Experiment gives NbSe2 (hexagonal, P63/mmc) a density of 6.3 g/cm³ (298 K). r2SCAN+rVV10 predicts that 3R-NbSe2 in #160 has a theoretical density of 6.17 g/cm3, a formation energy ΔE_cp relative to the most competing phases of -47 meV per atom, an energy of cohesion of 5.07 eV atom⁻¹ and a DOS(E_F) of 0.36 per eV per atom.

TASK predicts that La2Y5Hf6N15 in #8 has a calculated TASK lowest direct band gap minus fundamental band gap of 0.32 eV.

r²SCAN predicts that LaIr2B2 in Fddd has a shear modulus of 59 GPa and an elastic modulus of 161 GPa.

HSE predicts that Cu4Mg4NiO9 in #8 has an average volume per atom of 9.7 Å³ per atom.

r2SCAN+rVV10 gives Ag2MgGeSe4 in P-42m a B_0 of 55 GPa.

r2SCAN+rVV10 gives Cs6SnO in #12 a magnetization M of 0.00 Bohr magnetons per atom.

HSE predicts that enargite-type Cu3PSe4 has an enthalpy of formation of -0.28 eV atom⁻¹.

r²SCAN gives HfCo3B2(30-31) in #191 (spin-paired calculation) an E_surf of 3.10 J m⁻².

r2SCAN+rVV10 gives CdIn2SnN4 in #31 an average volume per atom of 15.5 Å³ per atom.

HSE gives CdZn6O7 in #146 an average volume per atom of 12.5 Å³ per atom.

GGA-PBEsol gives NiPt3Si4 in #6 an enthalpy of formation of -0.70 eV atom⁻¹.

HSE predicts that HgAs2O6 in #162 has a calculated electronic band gap of 2.61 eV.

r²SCAN predicts that the (100) surface of Ba3CaO4 in Amm2 (remark: from the mean of two faces 0.8 eV apart; the crystal distorts in a learned potential) has a semilocal electron affinity χ = E_vac − E_C of 0.32 eV and an ionisation energy I at the semilocal level of 3.10 eV.

r²SCAN predicts that Zr8Si2C7 in #164 has an average volume per atom of 13.8 Å³ per atom.

r²SCAN gives Y2AsN in #62 a magnetization M of 0.00 Bohr magnetons per atom.

r²SCAN predicts that SrYScHf2N5 in #186 has a B_0 of 194 GPa.

r²SCAN gives Ta3Ru4Cu2 in #139 a magnetization M of 0.00 Bohr magnetons per atom.

r²SCAN predicts that Y3AsSe3 in Pm-3m has an average volume per atom of 27.1 Å³ per atom.

r²SCAN predicts that RbKPdTeO5 in #11 has a theoretical density of 5.35 g/cm3, a formation energy ΔE_cp relative to the most competing phases of 2 meV per atom and an energy of cohesion of 3.79 eV atom⁻¹.

r²SCAN predicts that interstitial H (H_i) in B8 MgTe has a relaxation volume of one H interstitial of 5.8 Å3 and a change in total magnetic moment of the cell on adding one H atom of 0.00 μ_B.

r²SCAN predicts that a dilute Cu impurity in TaN in #194 has an E_sol(Cu) of 2.44 eV, an enthalpy of dissolution per Cu atom at saturation of 2.44 eV, a V(cell with one Cu solute) − V(pristine cell) of -1.7 Å3 and a heat of solution at saturation minus that from the element of 0.00 eV.

Measurements on SnO2 (P42/mnm) find a band gap of 3.54 eV and a density of 7 g/cm³ (288 to 298 K). HSE gives SnO2 in #61 a calculated E_g^dir of 3.16 eV, a theoretical density of 6.64 g/cm3 and a formation energy ΔE_cp relative to the most competing phases of 55 meV per atom.

r2SCAN+rVV10 gives AgGa5Se8 in P1 an average volume per atom of 24.4 Å³ per atom.

HSE predicts that MgCd2ZnS4 in #121 has a calculated electronic band gap of 2.88 eV.